First-principles data

1. monoclinic Ga3InBAs5 (Cm, no. 8): r2SCAN+D3(BJ)-ATM conduction-band effective mass 0.09 m_e